First-principles data

α-cristobalite SiO2(101) with 4.9 single silanols per nm², band of the symmetric C-H stretch of CH3 bonded to N (6 modes per cell) at the reacting site before the step O-Mo(NMe2)3* → O-MoH(NMe2)2* + MeN=CH2 (earlier: Mo(NMe2)4 binds at O-H and loses NMe2 as HNMe2), 1.6 nm² cell by rev-vdW-DF2 (remark: not checked against measurements) -> integrated IR absorption intensity per cell, polarised along the surface normal 72 km/mol